Calculated properties

Compound, System, Functional, Remark, Bader partial charge on the reacting Al atom in the transition-state structure [e], Bader partial charge on the reacting O atom in the transition-state structure [e], Bader partial charge on the reacting Si atom in the transition-state structure [e], Bader partial charge on the reacting N atom in the transition-state structure [e]
amorphous Al2O3 surface with an OH density of 7.2 nm⁻², "reaction SiMe3(NEt2) → SiMe3* + NEt2* (SiMe3(NEt2) = (diethylamino)trimethylsilane), lateral cell area: 1.11 nm²", r2SCAN+rVV10, one patch of a glass that a learned potential made; the slab has a lower form, 2.58, -1.49, 2.95, -1.37